compound	symmetry	case	theory	calculated band gap [eV]
Ni9Ga3B2C	No. 164	-	hybrid DFT (HSE06)	0.00
La2PtAl	No. 160	-	HSE12	0.00
Ag2B2SSe3	No. 5	-	PBEsol+D3(BJ)	1.62
In3Ga3SSe5	No. 8	-	HSE06+D3	1.58
CsRbZn2P2(11-20) surface	No. 164	thickness t = 8.1 Å	DFT-PBEsol	1.39
SbSe2	R-3m	sheet, 2 layers	PBEsol+D3(BJ)	0.00
Cr3N(11-20) surface	No. 182	thickness t = 4.6 Å	DFT (r2SCAN)	0.00
Sr5MgIn4(110) surface	No. 123	thickness t = 5.7 Å	HSE12s	0.00
Ti2NbRu3	-	(110)-oriented film, film thickness ~9 Å, {110}-oriented with respect to the parent cubic axes, Al in place of the outermost Ru	hybrid DFT (HSE06)	0.00
TaVSi	No. 62	-	SCAN+rVV10	0.00
MnGaAl2(100) surface	No. 139	thickness t = 7.5 Å	DFT-PBEsol	0.00
Ir2CoZn(11-20) surface	No. 160	thickness t = 4.0 Å	hybrid DFT (HSE06)	0.00